First-principles data

bare NiAl(110) surface, ordered monolayer of the thiol C6HF5S (R-SH → RS* + ½ H2, R = pentafluorophenyl), 4.33 molecules per square nanometre, with 2 in the computational cell / rev-vdW-DF2 / average number of bonds formed with the substrate 4 per molecule / avg. bond length, adsorbate S to substrate Ni 2.25 Å / avg. bond length, adsorbate S to substrate Al 2.55 Å
clean tantalum (110) surface, ordered monolayer of the phosphonic acid C6H2F5O3P (R-PO(OH)2 → RPO3H* + ½ H2, R = pentafluorophenyl), 3.72 molecules per square nanometre, with 2 in the computational cell / rev-vdW-DF2 / average number of bonds formed with the substrate 2.5 per molecule / avg. bond length, adsorbate O to substrate Ta 2.26 Å
fully OH-capped 4H-SiC(0001) surface, one OH per topmost Si, ordered monolayer of the silanetriol C2H8O3Si (O-H* + R-Si(OH)3 → O-Si(OH)2R* + H2O, R = ethyl), 4.88 molecules per square nanometre, with 2 in the computational cell / rev-vdW-DF2 (remark: on the hexagonally stacked one of this polytype's two terraces; the silanes aren't cross-linked) / average number of bonds formed with the substrate 1 per molecule / avg. bond length, adsorbate Si to substrate O 1.65 Å
bare rutile SnO2(110), ordered monolayer of the carboxylic acid C13H10O2 (R-COOH → RCOO* + H*, R = biphenyl-4-yl, H* on a surface anion), 4.66 molecules per nm², 2 per cell / rev-vdW-DF2 (remark: sensitive to the slab's thickness; not every molecule is bonded to the surface; protons moved, so the layer isn't quite the equation's product) / average number of bonds formed with the substrate 1 per molecule / avg. bond length, adsorbate O to substrate Sn 2.16 Å
clean aluminum (111) surface, ordered monolayer of the sulfonic acid C6H6O3S (R-SO3H → RSO3* + ½ H2, R = phenyl), 4.84 molecules per square nanometre, with 2 in the computational cell / rev-vdW-DF2 / average number of bonds formed with the substrate 2 per molecule / avg. bond length, adsorbate O to substrate Al 1.98 Å
clean anatase TiO2(101) surface, ordered monolayer of the thiol C7H8S (R-SH → RS* + H*, R = benzyl, H* on a surface anion), 2.58 molecules per square nanometre, with 1 in the computational cell / rev-vdW-DF2 (remark: protons moved, so the layer isn't quite the equation's product) / average number of bonds formed with the substrate 1 per molecule / length of the bond between the molecule's sulfur atom and the surface titanium atom 2.73 Å
α-Al2O3 (surface orientation (0001), no adsorbates), ordered monolayer of the carboxylic acid C19H38O2 (R-COOH → RCOO* + H*, R = octadecyl, H* on a surface anion), 2.56 molecules per square nanometre, with 1 in the computational cell / rev-vdW-DF2 / average number of bonds formed with the substrate 2 per molecule / avg. bond length, adsorbate O to substrate Al 1.88 Å
bare RuAl(110) surface, ordered monolayer of the carboxylic acid C7HF5O2 (R-COOH → RCOO* + ½ H2, R = pentafluorophenyl), 2.66 molecules per square nanometre, with 1 in the computational cell / rev-vdW-DF2 (remark: r2SCAN+rVV10's magnetism here may be an artefact) / average number of bonds formed with the substrate 2 per molecule / avg. bond length, adsorbate O to substrate Ru 2.10 Å
clean silver (111) surface, ordered monolayer of the phosphonic acid C6H7O3P (R-PO(OH)2 → RPO3* + H2, R = phenyl), 3.97 molecules per square nanometre, with 2 in the computational cell / rev-vdW-DF2 / average number of bonds formed with the substrate 5.5 per molecule / avg. bond length, adsorbate O to substrate Ag 2.35 Å
clean iridium (111) surface, ordered monolayer of the amine C6H7N (R-NH2 → RNH2*, R = phenyl), 4.49 molecules per square nanometre, with 2 in the computational cell / rev-vdW-DF2 (remark: not every molecule is bonded to the surface) / average number of bonds formed with the substrate 0.5 per molecule / length of the bond between the molecule's nitrogen atom and the surface iridium atom 2.19 Å
bare tetragonal SrTiO3(001), SrO-ended, ordered monolayer of the sulfonic acid C6H6O3S (R-SO3H → RSO3* + H*, R = phenyl, H* on a surface anion), 2.2 molecules per nm², 2 per cell / rev-vdW-DF2 / average number of bonds formed with the substrate 3.5 per molecule / avg. bond length, adsorbate O to substrate Sr 2.78 Å